When RbLiTe in P4/nmm is calculated with r2SCAN, the calculated band gap is 2.86 eV.

We ran HSE06 on a (100) slab of ordered W$_{0.5}$Mo$_{0.5}$ in P4/nmm (6.7-Å-thick slab) (remark: doubtful: it includes the strain energy of another functional's geometry) and found that its surface formation energy is 3.61 J/m^2.

We ran rSCAN on wurtzite InAs in P63mc and found that its calculated energy gap between occupied and unoccupied states is 0.090 eV.

We ran HSE06 on V$_{3}$WB$_{8}$ in P6/mmm (remark: doubtful: it includes the strain energy of another functional's geometry) and found that its energy of mixing ΔE$_{mix}$ (reference states: VB$_{2}$ and WB$_{2}$, both in space group P6/mmm) is -7.514 meV/atom.